- BCT-zinc(II) oxide: hybrid DFT (HSE06) minimum direct CB1–CB2 splitting near the CBM (HSE06, up to 5 eV) 4.63 eV, limited density-of-states mass md for electrons with the HSE06 hybrid functional 0.27 mₑ
- LaIrPt2Si in P4mm: DFT (r2SCAN) ΔEf -1.04 eV atom⁻¹
- MgZn7O8 in Cm: DFT (r2SCAN) modulus of elasticity in shear 43 GPa, E 117 GPa
- ordered Cd0.4Zn0.6In0.4Ga0.6AsS in Pmm2, orthorhombic: DFT (r2SCAN) density 4.96 g cm⁻³, atomization energy per atom 3.07 eV atom⁻¹
- Ti5B4C3 in Cmmm: DFT (r2SCAN) electron-phonon resistivity at 300 K 28.5 uOhm cm
- Lu3Pt4 in R-3, rhombohedral: DFT (r2SCAN) ΔEf -1.32 eV atom⁻¹
- LiNi2Al in Fm-3m, (111) surface: DFT (r2SCAN) surface formation energy 1.68 J/m2
- InGaSeS in R3m: HSE06+D3 ΔEf -0.64 eV atom⁻¹
- stannite copper zinc silicon sulfide (103) surface in I-42m, tetragonal: DFT (r2SCAN) surface formation energy 0.62 J/m2
- ScMnPt2 (100) surface in P4/mmm, tetragonal: DFT (r2SCAN) surface formation energy 1.71 J/m2
- boron phosphide in R3m, rhombohedral: r2SCAN+rVV10, from the elastic constants polycrystalline longitudinal sound velocity 11.64 km/s, polycrystalline shear wave velocity vs 7.64 km/s, Debye temperature (TD) derived from the elastic tensor 1098 K; vs experimental value: BP (adamantine, F-43m): Debye temperature = 975 K (single crystal)
- Sr11O9 in R-3m: r2SCAN+rVV10 magnetization M 0.00 μ_B/atom